First-principles data

Q: What does SCAN+rVV10 give for an indium-on-aluminum substitution (In_Al) (4-fold site) in CaPtAl₄ (P2₁/m, monoclinic) (substitution level 1/16) (remark: doubtful: it includes the strain energy of another functional's geometry)?
A: The substitution energy is 0.74 eV.

Task: estimate the PET-OMat-S (machine-learned potential) result for an iron-on-silicon substitution (Fe_Si) in stannite-type Cu₂ZnSiTe₄ (substitution level 1/4).
Answer: substitution energy 0.69 eV

Q: What does PET-MAD-S 1.6 (machine-learned potential) give for a mercury-on-indium substitution (Hg_In) in Pd₃In (Pmmn, orthorhombic) (substitution level 1/8)?
A: The substitution energy is 1.24 eV.

Q: What does hybrid DFT (HSE06) give for a gold-on-titanium substitution (Au_Ti) in L12 TiPd₃ (substitution level 1/8) (remark: doubtful)?
A: The substitution energy is 1.52 eV.

Q: What does DFT (PBEsol) give for a lutetium-on-scandium substitution (Lu_Sc) in ScCo₄Sb₂ (P4₂/mnm, tetragonal) (substitution level 1/4)?
A: The substitution energy is -0.05 eV.

Task: estimate the rVV10 result for a cadmium-on-zinc substitution (Cd_Zn) in Hg₃ZnS₄ (P4̄3m, cubic) (substitution level 1/4) (remark: doubtful: it includes the strain energy of another functional's geometry).
Answer: substitution energy 0.35 eV

Q: What does OFR2 give for Al substituting for Ga (14-fold site) in Rh2NiGa3 (P4/mmm) (1 in 12) (remark: doubtful: it includes the strain energy of another functional's geometry)?
A: The substitution energy is -0.71 eV.

Q: What does SCAN give for a bismuth-on-tellurium substitution (Bi_Te) in Ge₂SeTe (R3m, rhombohedral) (substitution level 1/7) (remark: doubtful: it includes the strain energy of another functional's geometry)?
A: The substitution energy is 1.08 eV.